When Tl2CuRhF6 (space group Fm-3m) is calculated with r2SCAN meta-GGA, the distance to the convex hull is 41 meV atom⁻¹, the atomization energy per atom is 3.68 eV atom⁻¹, the crystallographic density Dx is 7.92 g/cm3 and the formation energy with SOC is -1.767 eV atom⁻¹.
When rhombohedral TlIn2GaCl6 (space group R3, no. 146) is calculated with r2SCAN+rVV10, the density of states effective mass for electrons is 1.8 m₀, the electron effective density of states (Nc) at room temperature is 6e+19 cm⁻³, the energy offset of the second conduction band from the first is 0.84 eV, the effective hole mass is 2.4 m₀, the density-of-states mass md* for holes is 6.6 m₀ and the valence-band effective DOS at room temperature is 4.2e+20 cm⁻³.
We ran r2SCAN shifted to the HSE06 gap on BaThN2 (space group P63/mmc) and found that its long-wavelength refractive index is 2.69, its electronic dielectric constant is 7.21, its refractive index at 589 nm is 3.01, its Δn(λ → ∞) is 0.011, its Δn at 589 nm is 0.356 and its threshold energy for direct absorption of 1 per micrometer is 1.54 eV.
We ran r2SCAN meta-GGA on monoclinic PbSe (space group Cm, no. 8) and found that its bandgap (r2SCAN, SOC not included) is 1.22 eV. In the lab, PbSe (phase not stated) shows a band gap of 0.26 eV (298 K, direct, at L, optical absorption).